DFT results

Compound, Space group, Method, Paramagnetic DMFT band gap [eV], Mass enhancement m*/m from DFT+DMFT, Sommerfeld coefficient γ per formula unit from DMFT [mJ/(mol K²)], Largest instantaneous local magnetic moment along one axis from DMFT [μB], "Largest long-time local moment (z component, paramagnetic DMFT) [μB]"
YMnB (yttrium manganese boride), #129, "PBEsol+DMFT at 600 K with a fixed double counting, paramagnetic", 0.0, 2.10, 23.3, 2.23, 1.20
Zr-Cu-Bi compound Zr5CuBi3, #193, "PBEsol+DMFT at 600 K with a fixed double counting, paramagnetic", 0.0, 1.00, 12.1, 0.48, 0.01